Computed values

DFT (r2SCAN) predicts that Na$_{2}$HgSiSSe$_{3}$ (Cm, No. 8) has an average distance from the Na site to its 2 nearest neighbors of 2.858 Å.
DFT (r2SCAN) predicts that KNaCdS2 (P2/c) has an average distance from the Na site to its 2 nearest neighbors of 2.589 Å.